rhombohedral Ag3Si2 (R-3m) / PBEsol (remark: without LO-TO splitting) / top optical phonon 277 cm-1
orthorhombic W2IrNi (Pmm2) / HSE06 (remark: doubtful: differences from other cells or methods may come from unequal k-meshes, smearings or other settings; without LO-TO splitting) / top optical phonon 229 cm-1
orthorhombic Rb2Cu2HfS4 (C222), uniaxially strained by -1.5% along [001] / PET-MAD-S 1.6 (machine-learned potential) (remark: without LO-TO splitting) / top optical phonon 387 cm-1
chalcopyrite ZnGeSb2 (I-42d) / r2SCAN (remark: without LO-TO splitting) / top optical phonon 227 cm-1